Calculations on a thin (100)-oriented layer of AlMnY (about 10 Å thick (on the ordered crystal's own axes), with As for the outermost Al) with PBEsol (remark: doubtful) yield a mean distance to the nearest neighbour of 2.580 Å, a height between the outermost atoms of 8.102 Å and a distance from a replaced site to the nearest atom of the rest of the film of 2.444 Å.